Calculated properties

When the reaction Ir(MeCp)(cod)* → Ir(cyclo[C(CH2)CHCHCHCH])(cod)* + H* on Ir(211) precovered with 7.7 O per nm² (1.82 nm² cell, cod: 1,5-cyclooctadiene) is calculated with r2SCAN+rVV10//rev-vdW-DF2 (remark: the same calculation in rev-vdW-DF2 missed its lab check on clean surfaces' barriers), the transition-state energy relative to the gas-phase reactant is -2.11 eV. We ran rev-vdW-DF2 on RhF6* → RhF5* + F* on Rh(111) precovered with 15.9 Zn/nm² (cell cross-section 1.01 nm^2) (remark: this method missed its lab check on clean surfaces' barriers; further bonds break past the saddle) and found that its transition-state energy relative to the gas-phase reactant is -4.98 eV. When the reaction Si3H8* → SiH3SiH2* + SiH3* on Si-terminated MnP-type RhSi(011) (axes b < a < c) precovered with 10.1 F per nm² (1.58 nm² cell) is calculated with rev-vdW-DF2 (remark: this method missed its lab check on clean surfaces' barriers; the layer has a lower arrangement that the search missed; the surface itself rearranges; counts from the reactant's rearranged layer; the top may be too high, as its layer is in a higher form than the reactant's; may include a further rebuilding of the surface; only an estimate, as no saddle converged), the transition-state energy relative to the gas-phase reactant is 0.36 eV. We ran r2SCAN+rVV10//rev-vdW-DF2 on Ru(acac)3* ⟶ Ru(CH3C(O)CHC(CH2)O)(acac)2* + H* over Ru(0001) at a precoverage of 5.7 NH nm⁻² (1.59 nm² cell, acac: acetylacetonate) (remark: the same calculation in rev-vdW-DF2 missed its lab check on clean surfaces' barriers; any barrier to entering the layer is left out) and found that its transition-state energy relative to the gas-phase reactant is -2.56 eV. We ran rev-vdW-DF2 on NiCl2* → NiCl* + Cl* on Al-precovered Al/Ni-terminated NiAl(110) (12.8 Al/nm²) (cell cross-section 0.94 nm^2) (remark: this method missed its lab check on clean surfaces' barriers) and found that its transition-state energy relative to the gas-phase reactant is -4.04 eV and its difference in gas-referenced transition-state energy between the covered and clean surfaces (covered − clean) is -1.17 eV. When the reaction Co(CH2CHCH2)(CO)3* → Co(CO)3* + CH2CHCH2* on Co/Si-terminated CoSi(100) precovered with 5.1 CH3 per nm² (1.56 nm² cell) is calculated with RPBE//rev-vdW-DF2 (remark: the barrier may be too high, as the path starts above the reactants' lowest state), the transition-state energy relative to the gas-phase reactant is 2.78 eV and the difference in gas-referenced transition-state energy between the covered and clean surfaces (covered − clean) is 1.85 eV. We ran rev-vdW-DF2 on AlCl3* → AlCl2* + Cl*, Al/Sc-terminated Al3Sc(111), 2.5 acac nm⁻² precoverage (2.03 nm² cell, acac: acetylacetonate) (remark: this method missed its lab check on clean surfaces' barriers; the barrier may be too high, as the path starts above the reactants' lowest state) and found that its transition-state energy relative to the gas-phase reactant is -1.32 eV. When N2O* → N2* + O* on Mo(110) precovered with 10.7 CO/nm² (cell cross-section 1.12 nm^2) is calculated with r2SCAN+rVV10//rev-vdW-DF2 (remark: the same calculation in rev-vdW-DF2 missed its lab check on clean surfaces' barriers; the layer rearranges into a higher form than its reference, and a lower one may exist; any barrier to entering the layer is left out), the transition-state energy relative to the gas-phase reactant is -1.43 eV. When Co(CO)3(NO)* → Co(CO)2(NO)* + CO* on Co/Si-terminated CoSi2(110) is calculated with RPBE//rev-vdW-DF2 (remark: the barrier may be far too high, as the path may not begin at the reactant's lowest pose; it probably has a faster way to split; the saddle is mainly another motion than the bond's breaking), the transition-state energy relative to the gas-phase reactant is -0.21 eV. When the reaction Al(C2H5)3* → Al(C2H5)2* + C2H5* on Al-terminated γ-TiAl(110) precovered with 2.9 CH3CH(CH3)O per nm² (cell cross-section 1.37 nm^2) is calculated with RPBE//rev-vdW-DF2 (remark: the saddle has no imaginary mode on a rigid slab; any barrier to entering the layer is left out), the transition-state energy relative to the gas-phase reactant is 1.40 eV. We ran optB88-vdW//rev-vdW-DF2 on the CuI* dissociation step to Cu* + I* on θ-phase CuAl2(001), Al termination, 21.9 Cu per nm² precoverage (cell cross-section 1.46 nm^2) (remark: the same calculation in rev-vdW-DF2 missed its lab check on clean surfaces' barriers; the layer has a lower arrangement that the search missed; the barrier may be far too high, as the path may not begin at the reactant's lowest pose; the surface itself rearranges; counts from the reactant's rearranged layer; the top may be too high, as its layer is in a higher form than the reactant's; the layer is metastable; the top lies below the separated reactants or products) and found that its transition-state energy relative to the gas-phase reactant is -2.61 eV and its difference in gas-referenced transition-state energy between the covered and clean surfaces (covered − clean) is 0.29 eV. We ran optB88-vdW//rev-vdW-DF2 on the MoO2Br–Br bond-breaking step MoO2Br2* → MoO2Br* + Br* on Si-terminated t-MoSi2(112) with 6.5 CH3 nm⁻² preadsorbed (cell cross-section 1.24 nm^2) (remark: the same calculation in rev-vdW-DF2 missed its lab check on clean surfaces' barriers; the layer has a lower arrangement that the search missed; the saddle has no imaginary mode on a rigid slab; the surface itself rearranges; the layer rearranges into a higher form than its reference, and a lower one may exist; may include a further rebuilding of the surface) and found that its transition-state energy relative to the gas-phase reactant is -1.29 eV and its difference in gas-referenced transition-state energy between the covered and clean surfaces (covered − clean) is 1.66 eV.